Computed values

transition-state theory on r2SCAN-D4//PBE0-D3(BJ) gives the gas-phase reaction PH3 + NH3 → PH2(NH2) + H2 (remark: not checked against measurements; the barrier from the reactants' complex may be much higher) a log10 of the pseudo-first-order rate coefficient (s⁻¹) at 200 °C under 100 Pa of the co-reactant of -24.0, a log10 of the pseudo-first-order rate coefficient (s⁻¹) at 300 °C under 100 Pa of the co-reactant of -19.2 and a log10 of the pseudo-first-order rate coefficient (s⁻¹) at 400 °C under 100 Pa of the co-reactant of -15.9.
optB88-vdW//r2SCAN+rVV10 predicts that C6H6 adsorbed on amorphous Al₂O₃ surface with an OH density of 7.2 nm⁻² (lateral cell area: 1.11 nm²) (remark: not checked against measurements; includes a surface proton's move; one patch of a glass that a learned potential made; the slab has a lower form) has an adsorption energy of the intact molecule, negative when bound of -0.76 eV.
HSE06//r2SCAN+rVV10 predicts that the removal of one surface atom as CH4(g) on 4H-SiC(0001), with one H on each top Si atom, after adsorbing 2.0 H per nm² (0.98 nm² cell) (remark: not checked against measurements; a rebuilt layer, which a real surface needn't reach; an upper bound; on the hexagonally stacked one of this polytype's two terraces) has a removal energy of the most easily removed site found, with surface species providing any ligands of 3.00 eV.
PBEsol ΔSCF on r2SCAN+rVV10 geometries gives a Mo atom (in ClMoO2; bonded to 2 O and Cl, and to Ru of the surface) of the adsorbed product of the step MoO2Cl2 → MoO2Cl* + Cl* on bare Ru(0001) (coverage 0.99 per nm²) (remark: not checked against measurements; the product may have lower forms; less sure for a transition metal in a compound) a work-function-corrected Mo 3d5/2 BE shift (adsorbate-free surface Φ added) relative to Mo coordinated by 2 O and 2 Cl in gas-phase MoO₂Cl₂ of -4.75 eV.
r2SCAN gives a Zn atom (bonded to 4 O; 2.77 Å from the defect) at interstitial H (charge -1; as a hydroxyl; nearest metals In at 2.5 Å, In at 2.7 Å, Zn at 2.8 Å, In at 2.8 Å and In at 3.1 Å) in amorphous InGaZnO4 of low density (5.24 g/cm³) (remark: such values missed their lab check; a learned potential made the glass; metals trap two of the electrons, and in HSE06 such forms are almost never as stable as charge +1; includes a lasting rearrangement of the glass; the sign means little, as η is near 1) a nuclear quadrupole coupling constant C_Q of ⁶⁷Zn of -25.5 MHz and a η (EFG) of 0.96.
r2SCAN + T-matrix and Boltzmann transport predicts that the P_Mg defect in magnesia (Fm3̄m, #225) (1×10²⁰ cm⁻³ of defects in the +3 charge state, neglecting phonon-carrier scattering) (remark: this method missed its lab check on dopants that give free carriers; the defect's scattering is probably a little low) has a relative reduction in κph (300 K) of 22 % and a thermal resistivity increment ΔW (300 K) of 5.2 m K/kW.
optB88-vdW//r2SCAN+rVV10 gives the reaction O-H* + SiH4 → O-SiH3* + H2 on amorphous SiO₂ surface with an OH density of 4.1 nm⁻² (lateral cell area: 1.45 nm²) (remark: r2SCAN+rVV10 missed its lab check on barriers; one patch of a glass that a learned potential made; the slab has a lower form) a reaction barrier from the adsorbed state of 1.55 eV and an ETS relative to the separated reactants of 1.12 eV.
ωB97M-V/SMD//B3LYP-D4 with no outer waters gives the aqueous conversion of [Ta(NO2)(OH)4(H2O)] (distorted octahedral, singlet, ligand bound by 1 O) to [Ta(NO2)(OH)4(H2O)] (pentagonal bipyramidal, singlet, ligand bound by 2 O) (ligand, in any protonation state: nitrite) (remark: not checked against measurements) a standard Gibbs energy change at 25 °C of 3.3 kJ/mol.
LAK ΔSCF on r2SCAN geometries predicts that the nearest metal to an H on metal at interstitial H (charge -1) in amorphous InGaZnO_x (In/Ga/Zn molar ratio 1/1/4) (remark: not checked against measurements; a learned potential made the glass; without the cell's charged background, about 0.2 eV higher per unit of positive charge; some sites include a lasting rearrangement of the glass; most sites probably have a lower form) has a site-averaged Ga 2p CLS (4 Ga sites, site BE minus mean Ga BE in the defect-free film) of -0.13 eV, a Ga 2p CLS (min. of 4 Ga sites, site BE minus average Ga BE in the defect-free film) of -0.40 eV, a ΔBE(Ga 2p) relative to the Ga mean in the defect-free film (max of 4 Ga sites) of 0.34 eV, a site-averaged Zn 2p CLS (10 Zn sites, site BE minus mean Zn BE in the defect-free film) of 0.19 eV, a Zn 2p CLS (min. of 10 Zn sites, site BE minus average Zn BE in the defect-free film) of -0.02 eV and a ΔBE(Zn 2p) relative to the Zn mean in the defect-free film (max of 10 Zn sites) of 0.47 eV.
r2SCAN+rVV10 gives Mg and Mo co-doped wurtzite AlN (37.5% and 12.5% of cation sites, respectively) (no applied stress, one SQS realization with cell contents Al₂₄Mg₁₈Mo₆N₄₈) (remark: an electronic state is unsure) a ρ of 3.497 g/cm3.
r2SCAN gives silicon (Fd3̄m, #227) (pulled along [111] under a steady isostatic pressure of 8 GPa, otherwise free to deform, stress and strain zeroed after pressurization) a d_min(Si–Si) at peak stress (neighbor pairs of the unstrained lattice) of 2.33 Å and a max. Si-Si interatomic distance at max. stress (zero-strain neighbor list) of 2.73 Å.
harmonic transition-state theory on r2SCAN+rVV10//rev-vdW-DF2 predicts that the elementary step Ti(CH₃)Cl₃* + * → Ti(CH₂)Cl₃* + H* on C54-TiSi₂(111) with Si termination (remark: the same calculation in rev-vdW-DF2 missed its lab check on barriers) has a log10 of the rate constant of the forward reaction in s⁻¹ at 200 °C of 4.0, a log10 of the rate constant of the forward reaction in s⁻¹ at 300 °C of 5.5, a log10 of the rate constant of the forward reaction in s⁻¹ at 400 °C of 6.6, a lg(k_rev/s⁻¹) at 300 °C, site-normalised, unit coverages of 5.4 and a log10 of the reaction probability per incident gas molecule at 300 °C of -3.6.
LDA gives gadolinium and tantalum co-doped HfO₂, monoclinic P21/c polymorph, 12.5% and 12.5% of cation sites respectively (no applied stress, one SQS realization with cell contents Hf₂₄Gd₄Ta₄O₆₄) (remark: not checked against measurements) a mean electronic dielectric constant of 5.10.
B2GP-PLYP-D3(BJ)//ωB97X-D3(BJ) predicts that gaseous SO2F (name: fluorodioxosulfur) (remark: not checked against measurements) has a VIE of 11.82 eV, a first adiabatic ionization energy of 10.63 eV, a vertical electron affinity EA_v of 2.96 eV and a vertical detachment energy of the anion of 4.43 eV.
r2SCAN gives the P–vacancy complex in copper (Fm3̄m, #225) (P coordination: 12 Cu, incl. E_f(vacancy), P source: PH₃, H₂ released) (remark: not checked against measurements) a heat of solution without zero-point correction of 0.07 eV and a solution energy E_sol including zero-point energy of -0.13 eV.
r2SCAN+rVV10 predicts that wurtzite ZnO(0001) hydroxylated with 5.6 bridging OH per nm², after substitution of 0.9 OH per nm² by Cl (lateral cell area of 1.08 nm²) (remark: a rebuilt layer, which a real surface needn't reach; from a provisional projection; the polar slab has an unscreened field) has a Cl-Zn ICOHP (avg.), added Cl attached to 2 Zn of -1.20 eV and a mean Cl-Zn bond order (ICOBI) for added Cl bonded to 2 Zn of 0.20.
optB86b-vdW gives parallel-stacked bilayer BN sliding from the Ab Bc to the Ab Ca configuration (compressive normal stress of 2 GPa across the layers, letters run bottom to top, capital letters denote anions) (remark: not checked against measurements) an in-plane lattice parameter a constrained to the monolayer value of 2.510 Å, a change in electrostatic potential difference across the slab (vacuum above minus vacuum below) of -398.1 mV, a magnitude of ΔP_2D/2 on switching (out-of-plane dipole per unit area) of 1.762 pC/m, a 2D elastic stiffness c11 (single layer) of 289.3 N/m and a 2D elastic stiffness c12 (single layer) of 63.8 N/m.
transition-state theory on optB88-vdW//r2SCAN+rVV10 gives the reaction MoCl5 → MoCl4* + Cl* at a full inhibitor layer of 1-hexene (bound by BuCHCH2 → C6H11* + ½ H2; 3.4 per nm²), less one molecule per cell, on bare W(110) surface (A = 1.48 nm², P = 10 Pa) (remark: not checked against measurements; an unconfirmed saddle; the inhibitors move aside, over an unknown barrier; with estimated vibrations) an activation energy of the reaction from the adsorbed state, from the local Arrhenius slope at 400 °C of 0.05 eV, a base-10 logarithm of the unimolecular rate constant from the adsorbed state in s⁻¹ at 400 °C of 12.8, a log10 of the rate constant of the reverse reaction in s⁻¹ at 400 °C of 11.5 and a lg(rf / s⁻¹) per site, reverse reaction excluded, T = 400 °C of 4.1.
ωB97X-D3(BJ) gives gaseous Zr(OMe)3⁺ (singlet, cation of: trimethoxozirconium) a zero-point energy of 3.434 eV.
harmonic transition-state theory on r2SCAN+rVV10//rev-vdW-DF2 predicts that the reaction cyclo[CCHCHCHCH]* → cyclo[CCCHCHCH]* + H* on Si-terminated ZrSi2(021) (axes c < a < b) (remark: the same calculation in rev-vdW-DF2 missed its lab check on barriers) has a log10 of the rate constant of the forward reaction in s⁻¹ at 200 °C of 6.4, a log10 of the rate constant of the forward reaction in s⁻¹ at 300 °C of 7.7, a log10 of the rate constant of the forward reaction in s⁻¹ at 400 °C of 8.5 and a lg(k_rev/s⁻¹) at 300 °C, site-normalised, unit coverages of 2.5.
HSE06 ΔSCF on r2SCAN+rVV10 geometries gives the GaN(0001) surface with 3/4 of the topmost Ga atoms terminated by NH₂ and the remaining 1/4 by NH₃ (remark: its lab check passed, but had no case like this; the slab has an unscreened polarization field; its calibration, in a metal, may not carry over) a BE(Ga 2p3/2) relative to E_vac for interior atoms ~6 Å beneath the surface (single-line experimental calibration) of 1121.00 eV.
rev-vdW-DF2 gives *AlH₃Cl + *CoCl → *AlH₂Cl + *CoHCl on the mixed Al/Co-terminated CoAl(110) surface a TS Al···H distance (bond cleavage) of 2.75 Å, a length of the forming H-Co bond in the transition state of 1.98 Å, a ν_imag of the transition state (magnitude, slab frozen) of 951 1/cm, a net Bader charge of the adsorbate at the transition state of -0.72 e and a ΔZPE‡ (forward) of -0.05 eV.
transition-state theory on ωB97M-V//r2SCAN+rVV10 gives the reaction [C2H3O2]* + Hf(MeCp)2Me(OMe) → Me* + [C2H3O2]Hf(MeCp)2(OMe)* (Hf(MeCp)2Me(OMe) = methoxo(methyl)bis(methylcyclopentadienyl)hafnium) at a full inhibitor layer of acetic acid (bound by AcOH + OH* → C2H3O2* + H2O; 6.7 per nm²), less one molecule per cell, on amorphous HfO₂ surface with an OH density of 6.7 nm⁻² (A = 1.19 nm², P = 10 Pa) (remark: not checked against measurements; one patch of a glass that a learned potential made; the product can fall back, so it assumes a further step that takes 1 s; with estimated vibrations) a log10 of the site-normalized net reaction rate in s⁻¹ at 150 °C, with competing channels neglected of -21.3, a log10 of the site-normalized net reaction rate in s⁻¹ at 250 °C, with competing channels neglected of -20.5 and a log10 of the site-normalized net reaction rate in s⁻¹ at 350 °C, with competing channels neglected of -20.0.
ωB97M-V//ωB97X-D3(BJ) predicts that the Cl⁺ + Mo + 2e⁻ channel in the electron ionization of gas-phase MoCl (remark: not checked against measurements) has a thermochemical threshold at 0 K of 16.83 eV.